crystal & symmetry & system & theory & result \\
\hline
In5 N10 Ta8 & P4/n, #85 & - & r2SCAN & E$_{form}$ -0.82 eV per atom \\
(10$\bar{1}$)-oriented Ag1 Rb1 Te1 surface & P$\bar{1}$, #2 & - & r2SCAN+rVV10 & surface energy γ 0.28 J m⁻² \\
Ni4GeAs & Pmn21 & (011) surface, no spin & r2SCAN & surface energy γ 1.13 J m⁻² \\
As2 S3 & P6$_3$cm, #185 & - & r2SCAN+rVV10 & lowest hole effective mass in any crystal direction 1.08 m₀; highest hole effective mass in any crystal direction 1.95 m₀; absolute VBM offset between spin channels 0.00 eV; splitting between the top two valence bands at the VBM 1.13 eV \\